First-principles data

Formula	Space group	System	Theory	Remark	Surface energy per unit area [J m-2]
LiNbO3-type lithium tantalate	-	(11-20) facet, t_film = 5.1 Å	CHGNet 0.3.0 (machine-learned potential)	-	0.82
CuPt-ordered GaP0.5As0.5	R3m, #160	(11-20) facet, t_film = 6.0 Å	PBE	-	0.67
orthorhombic ordered Ga0.5Al0.5	Cmmm, #65	(100) facet, t_film = 6.1 Å	PBEsol	-	0.83
karrooite (magnesium dititanate)	-	(001) facet, t_film = 5.1 Å	SevenNet-l3i5 (machine-learned potential)	-	1.11
SnGeO4	P21/c	(010) surface, 9.3 Å film	MACE-MPA-0 (machine-learned potential)	-	0.96
TaNbTe8	P422	(100) surface, 13.0 Å film	PBEsol	-	0.17
CdZn2S3	I-4m2	(100) surface, 7.9 Å film	PBEsol+D3(BJ)	doubtful: it includes the strain energy of another functional's geometry	0.79
tetragonal Zn2SO	P4/mmm, #123	(110) facet, t_film = 9.5 Å	revPBE	-	-0.14